{"formula": "Zn3MgSeTe3", "sg": "P3m1", "xc": "PET-MAD-S 1.6 (machine-learned potential)", "Hill shear modulus [GPa]": 20.61, "Hill Young's modulus EH [GPa]": 53.63, "second-order elastic constant C11 [GPa]": 74.38, "second-order elastic constant C12 [GPa]": 30.97, "second-order elastic constant C13 [GPa]": 25.86, "second-order elastic constant C33 [GPa]": 91.18}
{"formula": "Cu2Ag2Ni3", "sg": "I4mm", "xc": "EAM (force field)", "Hill shear modulus [GPa]": 32.50, "Hill Young's modulus EH [GPa]": 88.90, "second-order elastic constant C11 [GPa]": 159.8, "second-order elastic constant C12 [GPa]": 65.96, "second-order elastic constant C13 [GPa]": 105.1, "second-order elastic constant C33 [GPa]": 138.6}
{"formula": "Mn2YbLiP2", "sg": "P-3m1", "xc": "PET-OMat-S (machine-learned potential)", "remark": "not the ground state", "Hill shear modulus [GPa]": 66.60, "Hill Young's modulus EH [GPa]": 162.8, "second-order elastic constant C11 [GPa]": 195.4, "second-order elastic constant C12 [GPa]": 63.31, "second-order elastic constant C13 [GPa]": 33.28, "second-order elastic constant C33 [GPa]": 228.1}
{"formula": "SrCaSc4O8", "sg": "Amm2", "xc": "SevenNet-l3i5 (machine-learned potential)", "Hill shear modulus [GPa]": 73.45, "Hill Young's modulus EH [GPa]": 187.3, "polycrystalline Poisson's ratio ν (Hill average)": 0.275, "polycrystalline P-wave velocity [km s⁻¹]": 7.568, "transverse elastic wave velocity in the polycrystal [km s⁻¹]": 4.216, "Debye temperature ΘD from the average sound velocity [K]": 602.2}